Calculated properties

compound	symmetry	case	functional	calculated band gap [eV]
cubic Hf6Al2N	Fm-3m	(111) surface, 15.0 Å thin film	r²SCAN+SOC	0.0
tetragonal Sr4Li3AgTe4F4	I-42m	-	DFT-r2SCAN	3.0
trigonal GaAlPAs	P3m1	(11-20) surface, 5.9 Å thin film	GW (G0W0 from r²SCAN)	2.3
orthorhombic ScTaCo2Bi2	Pmn2_1	(100) surface, 8.6 Å thin film	HSE03+SOC	0.4